DFT results

At the rigid-ion Morse (force field) level, B1 magnesium oxide (-3% uniaxial strain along [111]) shows an energy relative to the unstrained cell of 6.922 meV/atom and a uniaxial stress, positive in tension of -7.589 GPa.